AlB7As8 (Fmm2) by r2SCAN+rVV10 (remark: doubtful) => hole effective mass m_h* harmonically averaged over directions 0.430 m_e
GeSn2N4 (Pm), at p = 6 GPa by r2SCAN meta-GGA (remark: doubtful) => hole effective mass m_h* harmonically averaged over directions 1.752 m_e
Li2PdSe2 (Immm) by DFT (PBE) (remark: doubtful) => hole effective mass m_h* harmonically averaged over directions 1.200 m_e
calcite-type gallium orthoborate, under biaxial strain of +2% in the (10-10) plane by r2SCAN meta-GGA (remark: doubtful) => hole effective mass m_h* harmonically averaged over directions 1.673 m_e
Ti2HfBa3O9 (Pmm2), -0.8% [010] uniaxial strain by r2SCAN meta-GGA (remark: doubtful) => hole effective mass m_h* harmonically averaged over directions 1.308 m_e
AlB2N3 (Cmc21), at p = 4 GPa by r2SCAN meta-GGA (remark: doubtful) => hole effective mass m_h* harmonically averaged over directions 1.061 m_e
cubic NaTaO3 (Pm-3m) by DFT (PBE) (remark: doubtful) => hole effective mass m_h* harmonically averaged over directions 1.548 m_e
ZrPbO2Se (P4/mmm) by DFT (PBEsol) => hole effective mass m_h* harmonically averaged over directions 0.162 m_e, Hill-averaged shear modulus G_H 53.25 GPa, isotropic Young's modulus in the Voigt–Reuss–Hill (VRH) scheme 137.7 GPa, C11 298.2 GPa, C12 109.9 GPa